When La-doped zinc-blende Ga₀.₇₅Sc₀.₂₅N (2.08% of cations replaced) (σ = 0, single SQS configuration, Ga₃₅Sc₁₂LaN₄₈) is calculated with LDA (remark: not checked against measurements), the lattice parameter a is 4.565 Å.
We ran PBEsol on wurtzite AlN with La on 33.3% of the cation sites (stress-free, one quasi-random Al32La16N48 cell) (remark: not checked against measurements) and found that its lattice parameter a is 3.377 Å and its c lattice parameter is 5.388 Å.
When polar orthorhombic (Pca21) Hf0.5Zr0.5O2 with Lu on 6.25% of the cation sites and compensating vacancies on 1.56% of the O sites ((001) film at 0% biaxial strain, one quasi-random Hf15Zr15Lu2O63 cell) is calculated with LDA (remark: not checked against measurements), the lattice parameter a is 5.201 Å, the cell length b is 5.007 Å and the c lattice parameter is 5.037 Å.
Experimentally, Ru2B3 (P63/mmc) has a = 2.905, c = 12.812 Å (hexagonal). When Ru₂B₃ [P6₃/mmc] is calculated with PBEsol, the lattice parameter a is 2.8925 Å and the unit-cell parameter c is 12.7397 Å.